The Te–H complex (Te_P–H_i) in GaP (charge 0, atom: P with 4 Ga at 2.34 to 2.36 Å, 2.9 Å from the defect) was studied in PBEsol ΔSCF on r2SCAN geometries (remark: such values missed their lab check, which had only other elements; one k-point can split like atoms by about 0.3 eV), where its binding-energy shift of the P 2p photoemission peak from its position in the defect-free material equals -0.16 eV.

Within PBEsol ΔSCF on r2SCAN geometries, a Se-for-P substitution (Se_P) in InP (charge +1, atom: P with 4 In at 2.53 to 2.57 Å, 4.2 Å from the defect) (remark: such values missed their lab check, which had only other elements; one k-point can split like atoms by about 0.3 eV) is found to have a binding-energy shift of the P 2p photoemission peak from its position in the defect-free material of 0.27 eV.